{"formula": "AlN", "case": "complex formed by a nitrogen vacancy and substitutional oxygen on the nitrogen site, Q = -1, S = 1/2, point group ~Cs", "xc": "PBEsol on HSE06 geometries", "sum of Al atomic spin populations [electrons]": 0.71, "sum of N atomic spin populations [electrons]": 0.28, "sum of O atomic spin populations [electrons]": 0.01}
{"formula": "α-Al2O3", "case": "carbon at an interstitial site, charge state +1, total spin 1/2, approximate point group C1", "xc": "PBEsol on HSE06 geometries", "remark": "this charge is never the stable one", "sum of Al atomic spin populations [electrons]": 0.05, "sum of C atomic spin populations [electrons]": 0.68, "sum of O atomic spin populations [electrons]": 0.27}